First-principles data

RbLiWO4 (Cc, monoclinic) by DD-r2SCANH with spin-orbit coupling => difference between the lowest direct and fundamental band gaps (E_dir − E_g) in DD-r2SCANH 0.00 eV
Ruddlesden-Popper Ba2ZrO4 by DD-r2SCANH with spin-orbit coupling => difference between the lowest direct and fundamental band gaps (E_dir − E_g) in DD-r2SCANH 0.16 eV
SrTh2O4(O2) (P63/mmc) by DD-r2SCANH with spin-orbit coupling => difference between the lowest direct and fundamental band gaps (E_dir − E_g) in DD-r2SCANH 0.24 eV
cubic perovskite strontium titanium trioxide by DD-r2SCANH with spin-orbit coupling => difference between the lowest direct and fundamental band gaps (E_dir − E_g) in DD-r2SCANH 0.35 eV
CaZnOS (calcium zinc oxysulfide) (P6_3mc, hexagonal) by DD-r2SCANH with spin-orbit coupling => difference between the lowest direct and fundamental band gaps (E_dir − E_g) in DD-r2SCANH 0.00 eV
zabuyelite (dilithium carbonate) by DD-r2SCANH => difference between the lowest direct and fundamental band gaps (E_dir − E_g) in DD-r2SCANH 0.13 eV
Li3AuO2 (Ibam, orthorhombic) by DD-r2SCANH with spin-orbit coupling => difference between the lowest direct and fundamental band gaps (E_dir − E_g) in DD-r2SCANH 0.23 eV
Ca2Cl3 (P6_3mc, hexagonal) by DD-r2SCANH => difference between the lowest direct and fundamental band gaps (E_dir − E_g) in DD-r2SCANH 0.06 eV
B4O5F2 (Pna2_1, orthorhombic) by DD-r2SCANH => difference between the lowest direct and fundamental band gaps (E_dir − E_g) in DD-r2SCANH 0.00 eV
Bi4O7 (P-1, triclinic) by DD-r2SCANH with spin-orbit coupling => difference between the lowest direct and fundamental band gaps (E_dir − E_g) in DD-r2SCANH 0.14 eV
Cs2RbCl3 (Cmmm) by DD-r2SCANH with spin-orbit coupling => difference between the lowest direct and fundamental band gaps (E_dir − E_g) in DD-r2SCANH 0.00 eV